Calculated properties

## IrPdGa2 [Fm-3m], (111) surface
r2SCAN meta-GGA results
work function: 4.54 eV